MACE-MPA-0 (machine-learned potential) gives cobalt aluminum germanide (CoAl₆Ge₂) in P6̄2m (P-62m order with 42% unlike pairs) (remark: doubtful: a label or description may not fit the structure that was computed) a ΔE relative to the P6̄2m ordered structure (50% unlike pairs) of 129.0 meV/atom.